Computed values

the reaction CHCCH* → CHC* + CH* on Al-terminated RuAl(100) / RPBE//rev-vdW-DF2 / forward activation barrier from the adsorbed reactant 1.65 eV
the reaction Co(CO)(NO)* → Co(NO)* + CO* on Co/Si-terminated CoSi(100) / rev-vdW-DF2 (remark: this method missed its lab check) / forward activation barrier from the adsorbed reactant 0.39 eV
Ru(C2H5)(ads) → Ru(C2H4)(ads) + H(ads) on the Ru(0001) surface / RPBE//rev-vdW-DF2 (remark: the barrier may be too low, as DFT didn't follow the whole path) / forward activation barrier from the adsorbed reactant 0.19 eV
HN(CH3)2* dissociation to N(CH3)2* and H* on the Mo/N termination of β-Mo2N(001) / RPBE//rev-vdW-DF2 / forward activation barrier from the adsorbed reactant 1.20 eV / E_TS − E(gas-phase reactant) 0.65 eV
CF4(ads) → CF3(ads) + F(ads) on the Ir(211) surface / RPBE//rev-vdW-DF2 (remark: the barrier may be too low, as DFT didn't follow the whole path) / forward activation barrier from the adsorbed reactant 1.64 eV / E_TS − E(gas-phase reactant) 1.73 eV
reaction BC* → B* + C* on Al-terminated γ-TiAl(110) / r2SCAN+rVV10//rev-vdW-DF2 (remark: the same calculation in rev-vdW-DF2 missed its lab check; the slab's lower magnetic state isn't used) / forward activation barrier from the adsorbed reactant 1.27 eV
the reaction SiCl2I2* → SiCl2I* + I* on Si-terminated ZrSi2(021) (axes c < a < b) / rev-vdW-DF2 (remark: this method missed its lab check; the saddle is mainly another motion than the bond's breaking) / forward activation barrier from the adsorbed reactant 0.00 eV / E_TS − E(gas-phase reactant) -0.77 eV
reaction MoF* → Mo* + F* on Mo(321) precovered with 5.4 F per nm², periodic surface cell of 1.11 square nanometres / RPBE//rev-vdW-DF2 (remark: the layer rearranges into a higher form than its reference, and a lower one may exist) / forward activation barrier from the adsorbed reactant 0.86 eV
reaction Cu(iPr-amd)* → Cu(CH3CH(CH3)NC(CH3)NC(CH3)CH3)* + H* on Cu(111), iPr-amd: N,N'-diisopropylacetamidinate / optB88-vdW//rev-vdW-DF2 (remark: the same calculation in rev-vdW-DF2 missed its lab check) / forward activation barrier from the adsorbed reactant 0.83 eV / E_TS − E(gas-phase reactant) -2.29 eV
surface reaction SiH2F2_ads → SiHF2_ads + H_ads on NiSi(010) terminated by both Ni and Si atoms (axis convention b < a < c) / RPBE//rev-vdW-DF2 / forward activation barrier from the adsorbed reactant 0.18 eV / E_TS − E(gas-phase reactant) -0.03 eV
reaction cyclo[CH2CHCHCHCHCH]* → C6H6* + H* on Si-terminated tetragonal WSi2(112) / RPBE//rev-vdW-DF2 / forward activation barrier from the adsorbed reactant 0.66 eV
the reaction CH3CH2CO* → CH3CHCO* + H* on Co(0001) / RPBE//rev-vdW-DF2 / forward activation barrier from the adsorbed reactant 0.80 eV
reaction Rh(cod)* → Rh* + cod* on Rh(111), cod: 1,5-cyclooctadiene / optB88-vdW//rev-vdW-DF2 (remark: the same calculation in rev-vdW-DF2 missed its lab check; a much lower path may exist; DFT didn't follow the whole path) / forward activation barrier from the adsorbed reactant 1.50 eV
the reaction Si2H6* → SiH3SiH2* + H* on Si-terminated hexagonal MoSi2(10-11) / r2SCAN+rVV10//rev-vdW-DF2 (remark: the same calculation in rev-vdW-DF2 missed its lab check; the saddle is mainly another motion than the bond's breaking) / forward activation barrier from the adsorbed reactant 0.23 eV / E_TS − E(gas-phase reactant) -0.13 eV
elementary step Ta(NH3)F(ad) → TaF(ad) + NH3(ad) on ε-TaN(10-11) terminated by N atoms / optB88-vdW//rev-vdW-DF2 (remark: the same calculation in rev-vdW-DF2 missed its lab check; the barrier may be too low, as DFT didn't follow the whole path; the saddle is mainly another motion than the bond's breaking) / forward activation barrier from the adsorbed reactant 0.35 eV
reaction Al(C2H5)(acac)* → Al(C2H5)* + acac* on Al-terminated θ-CuAl2(001), acac: acetylacetonate / RPBE//rev-vdW-DF2 (remark: DFT didn't follow the whole path) / forward activation barrier from the adsorbed reactant 0.91 eV
fragmentation of adsorbed CH2CHN(CH2)CH2 into CH2CHNCH2 and CH2 adspecies on Si-terminated NiSi2(111) / rev-vdW-DF2 (remark: this method missed its lab check) / forward activation barrier from the adsorbed reactant 1.44 eV
surface step RuH2(PF3)2(ads) → RuH2(PF3)(ads) + PF3(ads) on CsCl-structured RuSi(110) with mixed Ru/Si termination / r2SCAN+rVV10//rev-vdW-DF2 (remark: the same calculation in rev-vdW-DF2 missed its lab check; the barrier may be too low, as DFT didn't follow the whole path) / forward activation barrier from the adsorbed reactant 1.03 eV
fragmentation of adsorbed SiH3SiHSiH3 into SiH3SiH and SiH3 adspecies on Si-terminated NbSi2(10-12) / rev-vdW-DF2 (remark: this method missed its lab check) / forward activation barrier from the adsorbed reactant 0.22 eV
reaction cyclo[C(CH3)CH2CH2CHCH]* → MeCpH* + H* on Si-terminated PtSi(011) (axes b < a < c), MeCpH: 1-methylcyclopentadiene / optB88-vdW//rev-vdW-DF2 (remark: the same calculation in rev-vdW-DF2 missed its lab check) / forward activation barrier from the adsorbed reactant 0.92 eV
the reaction Si2* → 2 Si* on Si-terminated MnP-type RhSi(011) (axes b < a < c) / rev-vdW-DF2 (remark: this method missed its lab check) / forward activation barrier from the adsorbed reactant 0.09 eV
fragmentation of adsorbed CH3NCH into CH3N and CH adspecies on Si-terminated CoSi2(111) / optB88-vdW//rev-vdW-DF2 (remark: the same calculation in rev-vdW-DF2 missed its lab check) / forward activation barrier from the adsorbed reactant 1.43 eV
the reaction CH3CHCH* → CH3CHC* + H* on Al/Co-terminated CoAl(110) / optB88-vdW//rev-vdW-DF2 (remark: the same calculation in rev-vdW-DF2 missed its lab check) / forward activation barrier from the adsorbed reactant 0.36 eV
elementary step CH3C(CH3)NC(CH3)N* → CH3C(CH2)NC(CH3)N* + H* at the Al/Ni-terminated (110) surface of NiAl / rev-vdW-DF2 (remark: this method missed its lab check) / forward activation barrier from the adsorbed reactant 0.69 eV